Simulation summary

rutile (TiO$_{2}$), hydrogen in an interstitial position paired with hydrogen in an interstitial position (H$_{i}$–H$_{i}$), charge 0, spin 1, about C1 symmetry, nucleus: O with 3 Ti at 1.87 to 2.03 Å, 7.12 Å from the atom with the most spin / r²SCAN on HSE06 geometries / net spin on the atom (in its Voronoi cell) 0.010 electrons
macedonite (PbTiO$_{3}$), bismuth incorporated on the titanium sublattice (Bi$_{Ti}$) / DFT-HSE06 (remark: this method missed its lab check) / highest stable charge 1 e / lowest stable charge -1 e